First-principles data

* 4H-SiC, P-F pair (P(C)–F(C)), in its lowest form at each charge: HSE06 (remark: not checked against measurements) ΔV_rel (q = +2, EF = EV) 14.9 Å³, relaxation volume ΔV_rel of the +2 charge state, Fermi energy at the conduction band edge 15.6 Å³, biaxial strain coefficient of the formation energy ((001) plane, tensile strain positive) in charge state +2, Fermi energy at the valence-band maximum -401 meV/%, strain sensitivity of the defect formation energy under [100] uniaxial tensile stress, signed minimum over orientations (q = +2, Fermi level at VBM) -250 meV/%, maximum strain derivative of the defect formation energy over orientations, uniaxial tension along [100], charge state +2, Fermi level at the VBM -1 meV/%
* Ti(OMe)4 adsorbed on bare NiSi(010), in the setting Pnma, whose b is the shortest axis, coverage 0.89 per nm², intact: r2SCAN+rVV10 (remark: partly dissociated, with a bond stretched by over 18%; the thin slab distorts; the surface is metastable, as it has a lower form) shortest bond from adsorbate Ti to surface Ni 2.36 angstrom, shortest bond from adsorbate O to surface Si 1.73 angstrom, maximum change in Ti–O bond length upon adsorption 0.405 angstrom, maximum change in C–O bond length upon adsorption 0.036 angstrom
* amorphous Ga-Zn-O with Ga:Zn = 1:5, O atom (bonded to 2 Ga and 2 Zn; 3.23 Å from the defect) at an O vacancy holding one H (charge -1; as H on metal; the missing O was bonded to 4 Zn; nearest metals Zn at 1.4 Å, Zn at 1.6 Å, Zn at 1.8 Å, Zn at 2.2 Å and Zn at 3.6 Å): r²SCAN (remark: not checked against measurements; a learned potential made the glass; metals trap two of the electrons, and in HSE06 such forms are almost never as stable as charge +1; without the cell's charged background, about 0.2 eV higher per unit of positive charge; with the core hole its sign may differ) initial-state ΔBE(O 1s) vs. the O mean in the defect-free film 0.44 eV, initial-state O 1s core-level binding energy shift relative to the same atom in the defect-free structure -0.27 eV
* the gas-phase dissociative electron attachment e⁻ + Se(NCO)2 → Se(NCO) + NCO⁻: CCSD(T)//ωB97X-D3(BJ) (remark: not checked against measurements) thermochemical reaction threshold ΔE(0 K) -1.07 eV
* hydrogen interstitial defect in amorphous In-Ga-Zn oxide of metal composition In:Ga:Zn = 1:1:2: HSE06 (relaxed in HSE06) (remark: a learned potential made the glass; not checked against measurements; only 11 of 32 sites gave a value; in r2SCAN it would probably ionise first at some sites; a larger cell would probably lower r2SCAN's barrier at most sites) std. dev. over sites of the lowest single-hop barrier, H from metal to hydroxyl, charge -1 0.32 eV
* a-SiO2 slab with 4.1 surface OH per nm², MoF6 adsorbed on a full inhibitor layer of ethanol (bound by EtOH + OH* → C2H5O* + H2O; 3.4 per nm²), less one molecule per cell,, 1.45 nm² cell: r2SCAN+rVV10 (remark: not checked against measurements; one patch of a glass that a learned potential made; the slab has a lower form) molecular E_ads, negative for exothermic adsorption -0.36 eV
* ZnInGaO4 (space group R3m, No. 160), substitutional Ir on the Zn site (Ir(Zn)): r2SCAN with HSE06 band edges (remark: spin-orbit coupling matters here, and is left out; less sure for a partly filled d or f shell; an unsure finite-size correction; the host's gap may be too narrow) (3+/2+) charge transition level above the VBM 1.34 eV, (3+/2+) charge transition level below the CBM 1.69 eV
* ZrSi2 (space group Cmcm, No. 63), slip on (010) with slip vector [001], between atomic planes 1.54 Å apart, axes c < a < b: r²SCAN modulus of the Burgers vector for this slip 3.666 angstrom